Simulation summary

When La₂Zn₂BN₃ in Pc, monoclinic is calculated with r²SCAN, the heat of formation is -1.1 eV per atom. We ran r²SCAN on LaAg₅In₂ in P4/mmm, tetragonal and found that its volume is 21 Å³ per atom.